hydroxylated α-Al2O3 substrate, (0001) face, bridging OH site density 15.3 nm⁻², reaction O-H* + AlH3(NEtMe2) → O-AlH2(NEtMe2)* + H2 (first ligand exchange), slab model with a 1.37 nm² lateral cell by HSE06-D3(BJ)//r2SCAN+rVV10 (remark: r2SCAN+rVV10 missed its lab check on barriers) => ΔE‡ (from the adsorbed state) 0.72 eV, ΔETS with reactants at infinite separation as reference -0.53 eV, backward barrier from the adsorbed products 0.94 eV
NaCl-type MgO with 2 Be substituted for Mg per 16 formula units, one quasi-random cell, (001) film clamped to the lattice of VN, space group P1, pseudocubic axes a ≤ b by PBEsol (remark: not checked against measurements) => cell parameter a 4.070 angstrom, b lattice parameter 4.084 angstrom, cell parameter along the c axis 4.263 angstrom, V per formula unit 17.71 Å3, maximum deviation of the cell angles from 90° 0.5 degrees
t-O2Zr, iridium-on-zirconium substitution (IrZr) by DD-RSH-CAM => PL band width W(300 K) for hole capture by the -1 state 0.68 eV
low quartz (O2Si), rhenium-on-silicon substitution (ReSi), total spin moment of 1 μB in the 0 charge state and 2 μB in the -1 charge state, with a metastable structure in the -1 charge state by r2SCAN + one-dimensional multiphonon theory with HSE06 coupling (remark: from an extrapolated curve; other routes probably dominate; depends on where the coupling is taken; such values missed their lab check badly, and real capture can be far faster) => direct non-radiative multiphonon capture cross-section for electrons at 300 K, defect initially in charge state 0 8.3e-18 cm²